{"compound": "ordered YSc₁.₅In₀.₅N₃", "space_group": "No. 156", "method": "revPBE", "calculated direct band gap [eV]": 1.177}
{"compound": "ordered In₀.₅Ga₀.₅P", "space_group": "No. 8", "system": "2 GPa", "measured": "In0.5Ga0.5P (alloy, F-43m) at ambient pressure: band gap = 1.9 eV (298 K, direct, random alloy (disordered Ga/In))", "method": "PBE", "calculated direct band gap [eV]": 1.277}